DFT results

Q: What does LAK give for Al$_{4}$InAs$_{3}$Sb$_{2}$ (space group Cm) (remark: doubtful: it includes the strain energy of another functional's geometry)?
A: The mixing energy relative to In$_{5}$As$_{3}$Sb$_{2}$ and Al$_{5}$As$_{3}$Sb$_{2}$ in the Cm structure is 7.807 meV/atom.